DFT results

Q: What does DFT-PBEsol give for a neutral Cu interstitial in Na2PtC2 [P-3m1] (30-atom cell, from the pure elements) (remark: doubtful: it includes the strain energy of another functional's geometry)?
A: The formation energy is 0.6 eV.